Task: estimate the PBE0-D3(BJ)//ωB97X-D3(BJ) result for the gas-phase dissociative electron attachment e⁻ + TeCl(OSiMe3) → TeCl⁻ + OSiMe3 (remark: not checked against measurements).
Answer: thermochemical onset at 0 K 0.48 eV

Task: estimate the rev-vdW-DF2 result for the band of the skeletal bend at C bonded to As and three C (mixed with the rock of CH3 bonded to C; the lower in wavenumber of 2 such; 2 modes per cell) at the reacting site after the step AsH2C(CH3)3(g) → AsHC(CH3)3* + H* (at two bonded surface atoms (bare Al and bare As)) on clean AlAs(110) (1.4 nm² cell) (remark: not checked against measurements; the product may have lower forms).
Answer: IR band intensity per simulation cell (electric field along the surface normal) 0.1 km/mol